DFT results

At the LDA level, the (110) surface of Sc2IrPt [P4/mmm] (6.8 Å film) shows a work function of 3.90 eV.

At the r²SCAN+rVV10 level, a (110)-oriented surface of tetragonal lanthanum monoantimonide [No. 123] (d_slab = 8.8 Å) shows a work function of 3.47 eV.

According to r2SCAN, a (11-20)-oriented surface of rhombohedral LaRhCuZn [No. 160] (d_slab = 6.4 Å) has a work function of 3.50 eV.

According to PBEsol, a (10-10)-oriented surface of hexagonal Ti2Co3Si [No. 194] (d_slab = 12.4 Å) has a work function of 4.27 eV.

At the r²SCAN+D3(BJ) level, a (100)-oriented surface of tetragonal ScHfIr2 [No. 139] (d_slab = 4.4 Å) shows a work function of 3.97 eV.

According to PBEsol, a two-dimensional (2D) nanosheet of monoclinic SbNbSe4 [No. 12] (2-layer-thick film) has a work function of 5.33 eV.

According to HSE03, a (11-20)-oriented surface of rhombohedral PtNi2Si4 [No. 166] (d_slab = 9.2 Å) has a work function of 4.95 eV.

At the PBEsol level, a (001)-oriented surface of monoclinic RuFeIr3 [No. 12] (d_slab = 10.2 Å) shows a work function of 5.32 eV.